## C (P6_3/mmc, no. 194), graphite-type structure, uniaxial tension along [0001], all other stress components relaxed
r2SCAN+rVV10 results
smallest carbon–carbon separation at maximum stress between atoms that were neighbours at zero strain: 1.42 Å
length of the longest original C–C bond at the stress maximum: 1.42 Å